## S solute at the (10-11)[1-210] symmetrical tilt grain boundary in hcp Ru, one impurity atom per 0.66 nm²
r2SCAN meta-GGA results
remark: this method missed its lab check
energy change on moving the solute from a substitutional site in bulk Ru to the most stable segregation site: -1.06 eV

## slab model of the orthorhombic Pbcn HfO2 (101) surface (free-standing, 12 cation layers), pristine surface, indexed using lattice parameters 4.9, 5.7 and 5.2 Å
one-shot HSE06 on r2SCAN+rVV10 orbitals and geometries results
remark: this method missed its lab check; the k-mesh can miss a band edge
mean bulk-based ionization potential (IP) of the top and bottom surfaces: 8.00 eV

## H migration at Rh(110) (toward the bulk), H coverage 1.6 atoms/nm², from the most stable surface site to the most stable subsurface site up to 2.15 Å deep, tunneling neglected
BEEF-vdW + harmonic transition-state theory on rescaled rev-vdW-DF2 geometries and vibrations results
log₁₀(k/s⁻¹) at 200 °C: 5.5
log₁₀(k/s⁻¹) at 300 °C: 6.8
log₁₀(k/s⁻¹) at 400 °C: 7.7

## beta-silicon nitride, Mg(Si)–C(Si) center, charge -2, C1 symmetry, local vibrational mode: the highest of 3 found about its light atoms, mainly a stretch of N-C
PBEsol at r2SCAN's lattice results
remark: further local modes may be missing
wave number within the harmonic approximation: 1424 cm-1

## magnesia (MgO) (space group Fm-3m), Au(i), growth conditions chosen to minimise the dopant's formation energy, Au chemical potential 0 eV referenced to the element
r2SCAN with HSE06 band edges results
remark: a lower state may be missing; an unsure finite-size correction; not checked against measurements
formation energy in the +3 charge state with the Fermi level at the valence band maximum: 5.42 eV
formation energy in the +2 charge state with the Fermi level at the valence band maximum: 6.25 eV

## otherwise H-covered Si(001)-2×1, with one Sb atom just under the site, reaction SiHCl3(g) → SiHCl2* + Cl* (dissociative adsorption) at the two atoms of one dimer (bare Si and bare Si), 2.36 nm² cell
r2SCAN+rVV10 results
ZPE shift of the forward reaction barrier, from the adsorbed state: 0.00 eV
ZPE contribution to the saddle-point energy relative to the separated reactants: 0.01 eV
ΔE_ZPE of adsorption, prior to reaction: 0.01 eV
ZPE contribution to the overall reaction energy, from the separated reactants to the product: 0.02 eV

## amorphous mixed oxide of indium, gallium and zinc in the atomic proportions 2:3:1, O atom (neighbours Zn at 1.97 Å (which has 4 O), Zn at 2.05 Å (6 O), In at 2.08 Å (6 O), In at 2.09 Å (5 O)), pristine, quenched model 1
LAK ΔSCF on r2SCAN geometries results
remark: not checked against measurements; a learned potential made the glass
O 1s core-level binding energy shift relative to the O average in the defect-free film: -0.57 eV

## amorphous indium-zinc oxide (1:5 In:Zn), In atom (bonded to 5 O; 2.68 Å from the defect) at interstitial H (charge -1; as H on metal; nearest metals Zn at 1.7 Å, Zn at 1.7 Å, In at 2.7 Å, In at 3.0 Å and Zn at 3.0 Å)
r2SCAN meta-GGA results
remark: not checked against measurements; a learned potential made the glass; usually not the lowest form at this charge; without the cell's charged background, about 0.2 eV higher per unit of positive charge; with the core hole its sign may differ
In 1s binding energy shift in the initial-state approximation, relative to the In mean in the pristine film: 0.13 eV
initial-state In 1s core-level shift (CLS) from the same atom's binding energy in the pristine structure: 0.00 eV

## La2Au (space group Pnma), after r2SCAN structural relaxation, unit cell with b < a < c
HSE06 + Boltzmann transport with a constant mean free path results
remark: not checked against measurements
Δρ⊥/ρ0 (orbital, averaged over three axes, Bλ = 100 T·nm): 2.1 %
Δρ⊥/ρ0 (orbital, averaged over three axes, Bλ = 1000 T·nm): 52 %
orbital LMR at B × MFP = 100 T nm (mean of three axes): 1.1 %
orbital LMR at B × MFP = 1000 T nm (mean of three axes): 17 %

## a-InGaZnO4 (low density, 5.53 g/cc), Ga atom (with a share of the trapped electrons; neighbours O at 1.96, 1.97 and 1.97 Å; nearest metal Zn at 2.66 Å; 1.22 Å from the defect) at an O vacancy (charge 0; the missing O was bonded to 2 Ga and 2 Zn; nearest metals Ga at 1.2 Å, Zn at 1.8 Å, Zn at 1.9 Å, Ga at 2.6 Å and Ga at 2.9 Å)
r2SCAN meta-GGA results
remark: such values missed their lab check; a learned potential made the glass
⁷¹Ga quadrupolar coupling constant C_Q: 16.3 MHz
EFG tensor asymmetry: 0.68

## TiN(111), with a full layer of O in the places of the next N, and H on one O in three versus methylated amorphous SiO2 (a model of SiOCH), with 2.8 Si-CH3 and 1.4 OH per nm², initial uptake of bis(ethylcyclopentadienyl)ruthenium after the inhibitor butylphosphonic acid (100 Pa; a layer with a one-molecule gap in each cell wherever it stays, which leaves SiOCH with none), at 10 Pa precursor
transition-state theory on optB88-vdW//r2SCAN+rVV10 (no better than guessing on published processes) results
remark: r2SCAN+rVV10 missed its lab check on sticking probabilities; first steps on ideal surfaces, not a film's selectivity; one patch of a glass that a learned potential made; the limits are for a further step that takes 1 s or no time; the slab may have a lower form; this approach missed its lab check on selectivity; uptake on SiOCH may be too high; uptake on oxidised TiN is rough
lower bound of log10 of the oxidized-TiN-to-SiOCH uptake-rate ratio at 150 °C: 2.2
upper bound of the log10 uptake-rate ratio of oxidised TiN to SiOCH at 150 °C: 18.1

## amorphous In-Ga oxide (In:Ga = 3:1), In atom (bonded to 5 O at 2.09 to 2.27 Å), defect-free, quenched sample 1
LAK on r2SCAN geometries results
remark: such values missed their lab check, which had only other elements; a learned potential made the glass
¹¹⁵In nuclear quadrupole coupling constant (C_Q): -177 MHz